Simulation summary

| compound | system | functional | remark | result |
|---|---|---|---|---|
| Ga-site-doped GaAs (F-43m) with 3.4×10²⁰ Sc atoms per cm³ (1.56% of that sublattice) | periodic array of neutral dopants, at the undoped r2SCAN lattice, no spin-orbit coupling | r2SCAN | not checked against measurements | average energy above the valence band maximum of the Sc d level in the conduction band 1.87 eV; E_bottom(Sc d level in CB) − EV 1.63 eV; maximum energy of the Sc d band within the conduction band (VBM = 0) 2.22 eV; fractional occupation of the Sc d level in the conduction band 0.0 %; proportion of the scandium d level in the conduction band residing on scandium 51 % |
| gas-phase ion-pair formation e⁻ + Cu(nacnac)(PF3) → Cu(PF3)⁻ + nacnac⁺ (rearranged) + e⁻ | nacnac: N,N'-dimethyl-2,4-pentanediiminato | B2GP-PLYP-D3(BJ)//ωB97X-D3(BJ) | not checked against measurements | thermochemical reaction threshold ΔE(0 K) 7.91 eV |